Simulation summary

Q: What does r2SCAN ΔSCF on r2SCAN+rVV10 geometries give for a C atom (bonded to 3 C, and to Hf of the surface) of intact adsorbed Ru(EtCp)2 on bare monoclinic HfO2(001) (coverage 0.95 per nm²) (remark: not checked against measurements; the surface is metastable, as it has a lower form; partly dissociated, with a bond stretched by over 18%; a bond of the surface opens)?
A: The initial-state part of the C 1s shift (relative to C bonded to 3 C and Ru in gaseous Ru(EtCp)2) is 1.14 eV.

Task: estimate the PBEsol result for the band of the symmetric Al-C stretch of CH3 bonded to Al (one mode per cell) at the reacting site after the step Hf-O-H* + AlMe3 → Hf-O-AlMe2* + CH4 (earlier: HfCl4 binds at O-H and loses Cl as HCl, then H2O replaces the grafted group's Cl with OH, releasing HCl (three times)) on low-cristobalite SiO2(101) (single-silanol coverage: 4.9 nm⁻²) (slab model with a cell area of 1.6 nm²) (remark: such values missed their lab check in r2SCAN+rVV10; the product may have lower forms).
Answer: harmonic vibrational wavenumber ν̃ 556 cm-1